Compound & Symmetry & experiment & Method & Theoretical bandgap energy [eV] \\
\hline
Ba₂Cu₂VF₁₂ & #2 & - & DFT-HSE06 & 3.24 \\
CoPt₅P & #123 & - & DFT-HSE06 & 0.00 \\
TaV₄Mn₅ & #123 & - & DFT-r2SCAN & 0.00 \\
KCoOsP2 & I-4m2 & - & DFT-HSE06 & 0.00 \\
Ba₂YCrO₆ & #225 & - & DFT-HSE06 & 1.85 \\
RbInTe & #63 & - & DFT-HSE06 & 0.20 \\
cooperite (PtS) & - & band gap 0.64 eV (thermal gap) & DFT-HSE06 & 1.66 \\
La₂PtAg & #11 & - & DFT-r2SCAN & 0.00 \\